DFT results

With RPBE//rev-vdW-DF2, we obtain for surface decomposition of CCHCHCHCHC* to CCHCHCCHC* + H* on the Si termination of TiSi2(111) in the C54 phase (remark: the surface itself rearranges; the barrier may be far too high, as the path may not begin at the reactant's lowest pose) a forward barrier E_a,fwd, referenced to the adsorbed reactant of 1.53 eV. With r2SCAN+rVV10//rev-vdW-DF2, we obtain for scission of surface-bound CH3C(O)CCHC(CCH)CH(C)CH2 into surface-bound CH2CH(C)C(CCH)CHC and CH3CO on Ru(10-15) (remark: the same calculation in rev-vdW-DF2 missed its lab check) a forward barrier E_a,fwd, referenced to the adsorbed reactant of 0.66 eV.